Simulation summary

formula & space group & case & experiment & functional & remark & ΔH_f [eV per atom] \\
\hline
PtPdAuIn & Pmm2 & - & - & DFT-PBE & - & -0.31 \\
Ga2In2SSe3 & P3m1 & - & - & PBE+D3(BJ) & - & -0.52 \\
Ni3CoFe2O8 & R-3m & - & - & rSCAN & doubtful: it includes the strain energy of another functional's geometry & -1.34 \\
MoW2Si6 & Fmmm & - & - & rev-vdW-DF2 & doubtful: it includes the strain energy of another functional's geometry & -0.31 \\
HfNi2Sb & P63/mmc & - & - & DFT-PBE & - & -0.53 \\
WGe & P213 & - & - & DFT-PBEsol & doubtful: it includes the strain energy of another functional's geometry & 0.07 \\
Ga2In2As3N & Pm & - & - & DFT (r2SCAN) & doubtful: it includes the strain energy of another functional's geometry & -0.26 \\
IrNa4O4 & I4/m & - & - & DFT-PBE & doubtful: it includes the strain energy of another functional's geometry & -1.22 \\
GaInSe2 & C2/m & - & - & PBE+D3(BJ) & - & -0.47 \\
CoAl & C2/m & - & CoAl (B2, Pm-3m): formation enthalpy -108.4 kJ/mol & DFT-PBEsol & - & -0.43 \\
orthorhombic TaLaO4 & - & - & - & MACE-MPA-0 (machine-learned potential) & - & -3.43 \\
TaLuS2Se2 & Pm & atomically thin sheet, 1 layer & - & DFT (LDA) & doubtful: it includes the strain energy of another functional's geometry & -1.22 \\